{"formula": "Ba0.5Ca0.5Zr0.5Hf0.5O3/BaSnO3 interface grown on BaSnO3(001)", "xc": "a dielectric-dependent hybrid+SOC", "hole barrier from the first layer into the second [eV]": 0.0535, "calculated first layer's gap [eV]": 5.80, "calculated second layer's gap [eV]": 3.03}
{"formula": "β-Al1.25In0.25Ga0.5O3/β-(AlxGa1−x)2O3 (x = 0.25) interface grown on β-Al1.5Ga0.5O3(−201)", "xc": "a dielectric-dependent hybrid+SOC", "remark": "this method failed a lab check: barrier for holes", "hole barrier from the first layer into the second [eV]": 0.0109}
{"formula": "BaSnxTi1−xO3 (x = 0.25)/KxNa1−xTaO3 (x = 0.5) interface grown on BaSn0.25Ti0.75O3(001)", "xc": "a dielectric-dependent hybrid+SOC", "hole barrier from the first layer into the second [eV]": 0.00787, "calculated first layer's gap [eV]": 3.47, "calculated second layer's gap [eV]": 3.78}
{"formula": "PbTiO3/LaxBi1−xAlO3 (x = 0.5) interface grown on NaTaO3(001)", "xc": "a dielectric-dependent hybrid+SOC", "hole barrier from the first layer into the second [eV]": 0.926, "calculated first layer's gap [eV]": 2.35, "calculated second layer's gap [eV]": 4.57}
{"formula": "SrZrO3/LaxY1−xScO3 (x = 0.5) interface grown on LaScO3(001)", "xc": "a dielectric-dependent hybrid+SOC", "hole barrier from the first layer into the second [eV]": -0.612, "calculated first layer's gap [eV]": 5.90, "calculated second layer's gap [eV]": 6.18}
{"formula": "ZnS1−xSex (x = 0.875)/GaP1−xSbx (x = 0.375) interface grown on ZnSe(110)", "xc": "HSE06+SOC", "hole barrier from the first layer into the second [eV]": -1.23, "calculated first layer's gap [eV]": 2.34}
{"formula": "BaSnO3/BaxSr1−xHfO3 (x = 0.5) interface grown on LaInO3(001)", "xc": "a dielectric-dependent hybrid+SOC", "hole barrier from the first layer into the second [eV]": -0.0728, "calculated first layer's gap [eV]": 3.04, "calculated second layer's gap [eV]": 6.00}
{"formula": "KxAg1−xNbO3 (x = 0.5)/Sr0.5Pb0.5Hf0.75Sn0.25O3 interface grown on PrScO3(001)", "xc": "a dielectric-dependent hybrid+SOC", "hole barrier from the first layer into the second [eV]": -0.409, "calculated first layer's gap [eV]": 2.70, "calculated second layer's gap [eV]": 4.25}
{"formula": "CaxPb1−xTiO3 (x = 0.5)/NaTaO3 interface grown on LaAlO3(001)", "xc": "a dielectric-dependent hybrid+SOC", "hole barrier from the first layer into the second [eV]": 2.05, "calculated first layer's gap [eV]": 2.05, "calculated second layer's gap [eV]": 4.47}
{"formula": "Ca0.5Pb0.5Zr0.75Hf0.25O3/SrTixGe1−xO3 (x = 0.75) interface grown on Ba0.5Pb0.5TiO3(001)", "xc": "a dielectric-dependent hybrid+SOC", "hole barrier from the first layer into the second [eV]": 0.805, "calculated first layer's gap [eV]": 4.37, "calculated second layer's gap [eV]": 3.48}
{"formula": "β-Al0.5In0.25Ga1.25O3/β-AlxIn1−xGaO3 (x = 0.5) interface grown on β-Al0.5In0.25Ga1.25O3(001)", "xc": "a dielectric-dependent hybrid+SOC", "remark": "this method failed a lab check: barrier for holes", "hole barrier from the first layer into the second [eV]": -0.105}
{"formula": "CdS1−xTex (x = 0.25)/In0.5Al0.1875Ga0.3125As interface grown on Cd0.25Mg0.75Se(110)", "xc": "HSE06+SOC", "hole barrier from the first layer into the second [eV]": -0.692, "calculated first layer's gap [eV]": 1.42, "calculated second layer's gap [eV]": 0.672}